Computed values

compound  symmetry  theory  remark  highest Γ-point phonon frequency [cm⁻¹]
CoPd2Al3  P4/mmm  PET-OMat-S (machine-learned potential)  without LO-TO splitting  356
Fe2CoPtB2  Fmm2  DFT (PBEsol)  without LO-TO splitting  524
ScTiTaO6  P4_2nm  SevenNet-0+D3(BJ) (machine-learned potential)  without LO-TO splitting  804
TaNb2Si6  C222  PET-OMat-S (machine-learned potential)  without LO-TO splitting  391
Mg2ScSn3  Cmmm  DFT (LDA)  without LO-TO splitting  217
Ta3Au2  I4/mmm  DFT (PBEsol)  without LO-TO splitting  183
TiWMoAl  F-43m  EAM (force field)  without LO-TO splitting  282
Mg2HgZnS4  P3m1  PET-MAD-S 1.6+D3(BJ) (machine-learned potential)  without LO-TO splitting  388
Sr2SiF8  C2/m  PET-MAD-S 1.6 (machine-learned potential)  without LO-TO splitting  807
InAl4N2P3  R3m  SevenNet-l3i5 (machine-learned potential)  without LO-TO splitting  653
Ti2VSe6  C2/m  rVV10  without LO-TO splitting  279
Ag3Al7  C2/m  DFT (PBEsol)  without LO-TO splitting  330